formula, system, functional, total (electronic + ionic) dielectric constant
α-yttrium pyrosilicate, +0.5% uniaxial strain along [001], r2SCAN meta-GGA, 13.1